Simulation summary

PbBiFeTiO6 [Imm2, #44] | r2SCAN+U | average volume per atom 13.4 Å3/atom